formula  case  theory  remark  result
two GaSe-type In2SSe layers, Se-In-In-S (from the bottom) on S-In-In-Se (from the bottom), AbbA CbbC stacked  stacking notation starts at the bottom, capitals mark anions  optB86b-vdW  not checked against measurements; sensitive to the choice of valence shells  E − E(AbbA BaaB) -2.87 meV per unit cell; interlayer spacing d (between the facing atomic planes) 3.008 Å
bilayer of GaSe-type GaInS2 (S-Ga-In-S from the bottom) with its upper layer shifted 5/12 of the cell's long diagonal from AbbA AccA stacking  sites lettered from the bottom, anions in capitals, AbbA BaaB is at 1/3  r2SCAN+rVV10  not checked against measurements  E − E(AbbA BaaB) 8.69 meV per unit cell; interlayer spacing d (between the facing atomic planes) 3.180 Å; electrostatic potential jump from the vacuum below to the vacuum above -784.4 mV
bilayer of GaSe-type Ga2SeTe (Se-Ga-Ga-Te from the bottom) in AbbA AccA stacking  stacking notation starts at the bottom, capitals mark anions  r2SCAN+rVV10  not checked against measurements  E − E(AbbA BaaB) 74.25 meV per unit cell; interlayer spacing d (between the facing atomic planes) 4.136 Å; electrostatic potential jump from the vacuum below to the vacuum above 715.3 mV